Computed values

According to HSE, F$_\text{O}$-W$_\text{Hf}$ in ordered Hf$_{0.5}$Zr$_{0.5}$O$_{2}$ (Pc) (polar orthorhombic phase, Hf and Zr in alternate (001) planes, charge -1, spin 1, on the O site with 2 Hf and 1 Zr at a mean 2.11 Å, about C1 symmetry, nucleus: Zr with 7 O at 2.07 to 2.34 Å and 1 W at 2.81 Å, 2.81 Å from the atom with the most spin) (remark: hardly checked against measurements for such a metal; the isotropic part is numerically unsure by about 3 MHz; the isotropic part lacks core polarization) has a ⁹¹Zr isotropic hyperfine coupling constant of 0.51 MHz.
According to r²SCAN, antipolar orthorhombic HfO$_{2}$ (Pbca) with 6.25% of the cations replaced by Al and 3.12% of the anions by H (stress-free, one quasi-random Hf30Al2O62H2 cell) (remark: not checked against measurements) has a shortest axis of the pseudocubic unit cell of 4.988 Å, an intermediate edge length of the pseudocubic cell of 5.027 Å and a pseudocubic long-axis length of 5.197 Å.
According to HSE, Fe$_\text{i}$ in normal spinel magnesium aluminum oxide (remark: a lower state may be missing; this method missed its lab check on levels) has a zero-phonon line energy E$_{ZPL}$ for capture of a hole by the defect with charge +1 of 4.82 eV, a relaxation energy for hole capture in charge state +1 of 1.21 eV, a ⟨ħω⟩ (h⁺ capture, initial q = +1) of 87 meV, a lower limit of the Huang-Rhys parameter for hole capture at q = +1 of 13.9, a classical barrier for nonradiative hole capture in charge state +1 of 2.69 eV and a PL peak position for radiative hole capture by the +1 charge state of 3.61 eV.
At the PBEsol ΔSCF on HSE06 geometries level, a Si atom (bonded to 1 H at 1.48 Å, 1 N at 1.71 Å and 2 Si at 2.32 to 2.33 Å; bonded to the added H; 1.3 Å into the Si from the interface) at interstitial H (charge +1; 0.1 Å into the Si from the interface) in a stack of Si(001) with an overlayer of Si$_{4}$O$_{5}$N$_{2}$ (remark: atoms' shifts narrowly missed their lab check; one small model of the interface; includes a wider rearrangement of the stack; atoms move off their sites; the frozen core made Si's shifts 12% too large in test molecules) shows a Si 2p CLS vs. the same atom with the defect absent of -0.61 eV, a contribution of initial-state effects to the silicon 2p XPS shift compared with the same atom without the defect of -0.59 eV and a final-state contribution to the Si 2p core-level shift relative to the same atom without the defect of -0.02 eV.
According to HSE06 on r2SCAN geometries, an O atom (bonded to 1 In and 2 Ga at 1.82 to 2.20 Å) in a-In–Ga–Zn–O with cation ratio In:Ga:Zn = 1:2:1 (defect-free, quenched sample 6) (remark: such values missed their lab check; a learned potential made the glass) has a NQCC C_Q for ¹⁷O of 4.15 MHz.
According to r²SCAN, an O atom (bonded to 2 In and 1 Zn; 2.61 Å from the defect) at interstitial H (charge -1; as H on metal; nearest metals Zn at 1.6 Å, In at 2.1 Å, In at 2.6 Å, In at 3.0 Å and In at 3.4 Å) in a-In–Ga–Zn–O with cation ratio In:Ga:Zn = 2:1:2 (remark: such values missed their lab check; a learned potential made the glass; usually not the lowest form at this charge; the sign means little, as η is near 1) has a NQCC C_Q for ¹⁷O of 5.51 MHz and an electric field gradient asymmetry parameter of 0.92.
According to PBEsol on rescaled r2SCAN geometries, cleavage on the (10-10) plane of SiC (P63mc) (6H polytype, a cut that shares one atomic plane's atoms between the two sides, with Si and C outermost on both sides) (remark: not checked against measurements; may be of another magnetic state; this cut was chosen for its relaxed work, and a flat one may break fewer bonds) has a rigid W$_{sep}$ (both faces together, unrelaxed) of 7.68 J/m² and an ideal cleavage strength (rigid separation, estimated at the opening where the r2SCAN stress peaks) of 55.4 GPa.
According to optB88-vdW//rev-vdW-DF2, adsorbed CH$_{3}$CNC(CH)CH$_{2}$ splitting into adsorbed CH$_{2}$C(CH)N and CH$_{3}$C on θ-CuAl$_{2}$(101) (Al/Cu-terminated) (remark: the same calculation in rev-vdW-DF2 missed its lab check; the surface itself rearranges) has an E$_{a}$ from the adsorbed reactant of 0.89 eV.
At the r2SCAN with half a core hole level, an O atom (neighbours Zn at 1.99 Å (which has 4 O), Zn at 2.02 Å (4 O), Zn at 2.02 Å (4 O), In at 2.21 Å (5 O); 2.44 Å from the defect) at an O vacancy (charge +2; the missing O was bonded to 2 In and 2 Zn; nearest metals Zn at 2.0 Å, In at 2.4 Å, Zn at 2.6 Å, In at 2.9 Å and Zn at 3.3 Å) in amorphous In-Zn oxide (In:Zn = 1:5) (1 eV broadening, energy scale calibrated to ZnO's measured peak) (remark: not checked against measurements; a learned potential made the glass) shows a cross section at the 1st of 4 maxima in the O K-edge NEXAFS spectrum of 0.71 Mb, an O K-edge absorption cross section at the 2nd of 4 peaks of 0.86 Mb, an absolute height of the 3rd of 4 oxygen K-edge absorption peaks of 0.94 Mb and a photoabsorption cross-section σ at O K-edge peak 4 of 4 of 0.52 Mb.
At the r²SCAN level, a Ga atom (bonded to 5 O; 3.72 Å from the defect) at interstitial H (charge +1; as a hydroxyl; nearest metals Ga at 2.5 Å, In at 2.6 Å, In at 2.8 Å, In at 3.1 Å and In at 3.3 Å) in a-In–Ga–Zn–O with cation ratio In:Ga:Zn = 3:2:1 (remark: such values missed their lab check; a learned potential made the glass) shows a ⁷¹Ga C_Q of 18.2 MHz and an electric field gradient asymmetry parameter of 0.81.
According to r2SCAN+rVV10, atomic N adsorbed on α-cristobalite SiO2(101) with 4.9 Cl per nm² (coverage 0.61 per nm²) (remark: not checked against measurements; at best metastable, as a reacted form is lower in r2SCAN+rVV10) has an adsorption energy E$_{ads}$ (negative = exothermic) of -0.12 eV and an adsorption energy relative to ½ N$_{2}$ of 4.68 eV.
At the r²SCAN level, a Ga atom (bonded to 5 O; 3.98 Å from the defect) at an O vacancy (charge +2; the missing O was bonded to 2 Ga and 1 Zn; nearest metals Zn at 2.2 Å, Ga at 2.4 Å, Ga at 2.9 Å, Zn at 3.3 Å and Ga at 3.3 Å) in amorphous Ga-Zn-O with Ga:Zn = 5:1 (remark: not checked against measurements; a learned potential made the glass; includes a lasting rearrangement of the glass; without the cell's charged background, about 0.2 eV higher per unit of positive charge; with the core hole its sign may differ) shows an initial-state contribution to the Ga 1s binding energy shift from the average over Ga atoms in the defect-free film of 0.08 eV and an initial-state ΔBE(Ga 1s) vs. the same atom without the defect of -0.08 eV.
According to HISS, C on O's site with added H near the interface of amorphous HfO2 on amorphous InGaZnO4 (0.9 Å into the amorphous InGaZnO4 from interface 1) (remark: one site in one model; one charge is only metastable; includes a wider rearrangement of the stack; an unsure charge correction; the same calculation in HSE06 missed its lab check) has a (+3/+2) charge transition level above the VBM of amorphous InGaZnO$_{4}$ of 5.69 eV.
According to HSE06-D3(BJ)//r2SCAN+rVV10, the etch step (*Si)2(*SiH)Si• + Cl2(g) → (*Si)2(*SiH)SiCl + Cl(g) (the dangling bond taking Cl from Cl2) on Si(100)-(2×1), with one H on each dimer atom (1.18 nm² cell) (remark: not checked against measurements; other bonds change too) has an E$_{des}$ of the gaseous product of 1.90 eV.
According to collision-limit rate theory on ωB97M-V//ωB97X-D3(BJ), the vapor-phase ligand metathesis of TaH$_{3}$I$_{2}$ with AlH$_{3}$ giving TaH$_{4}$I and AlH$_{2}$I (remark: not checked against measurements; no saddle was found, and the real rate may be far lower; one step's saddle wasn't found in DFT; the pair may be trapped as a complex) has an upper bound on log₁₀(k$_{∞}$/k$_{coll}$) at 100 °C of -4.2, an upper bound on log₁₀(k$_{∞}$/k$_{coll}$) at 200 °C of -3.2, an upper bound on log₁₀(k$_{∞}$/k$_{coll}$) at 300 °C of -2.5 and an upper bound on log₁₀(k$_{∞}$/k$_{coll}$) at 400 °C of -2.0.
According to r²SCAN, a Ge dangling bond (backed by two Si and one Ge) with added O near the interface of SiO2 on relaxed Si0.5Ge0.5(001) (0.9 Å into the Si0.5Ge0.5 from interface 1) (remark: one site in one model; one charge is only metastable; a lower structure may be missing; the passivant also bonds to other atoms; its rebonding leaves an atom further out short of a bond; the same calculation in HSE06 missed its lab check) has an E$_{t}$ − E$_{v}$ (+1/0), Si$_{0.5}$Ge$_{0.5}$ of -0.17 eV.